formula  case  functional  remark  result
aniline adsorbed on chlorinated rutile TiO2(110), with 2.6 terminal Cl and 2.6 bridging Cl per nm²  molecular adsorption, coverage 0.87 nm⁻²  r2SCAN+rVV10  -  shortest bond from adsorbate N to surface Ti 2.23 Å; shortest hydrogen bond (N-H···Cl, from the adsorbate's H to the acceptor) 2.19 Å; largest change in C-N bond length on adsorption 0.044 Å; largest change in N-H bond length on adsorption 0.018 Å
Mo(NMe2)4 adsorbed on bare TiN(100)  molecular adsorption, coverage 0.86 nm⁻²  r2SCAN+rVV10  -  shortest bond from adsorbate N to surface Ti 2.14 Å; shortest bond from adsorbate Mo to surface N 2.14 Å; largest change in Mo-N bond length on adsorption 0.323 Å; largest change in C-N bond length on adsorption -0.011 Å; largest change in C-H bond length on adsorption -0.010 Å
NH3(ads) on clean Ti(0001)  molecular adsorption, coverage 0.84 nm⁻²  rev-vdW-DF2  the program warned about an electronic state  shortest bond from adsorbate N to surface Ti 2.20 Å
pyrrole adsorbed on bare C54-TiSi2(001)  molecular adsorption, coverage 0.64 nm⁻²  optB88-vdW  the thin slab distorts; the surface is metastable, as it has a lower form  shortest bond from adsorbate N to surface Ti 2.25 Å